Calculated properties

* HfGaC in P4/nmm: DFT (r2SCAN) calculated energy band gap 0.0 eV
* CdZnTe2 in I-42d: hybrid DFT (HSE06) calculated energy band gap 1.9 eV
* In2CrTe6 in C2/m: r2SCAN+rVV10 calculated energy band gap 0.0 eV
* GdO4Ru in Pca2_1: hybrid DFT (HSE06) calculated energy band gap 2.6 eV
* LiYTeS in P3m1: hybrid DFT (HSE06) calculated energy band gap 1.6 eV
* GeS8Sb2Sc2 in C2/m: HSE06+D3 calculated energy band gap 0.9 eV
* NaBiTc2O6 in R32: SCAN calculated energy band gap 1.3 eV
* GeLa2 in I4/mmm: DFT (r2SCAN) calculated energy band gap 0.0 eV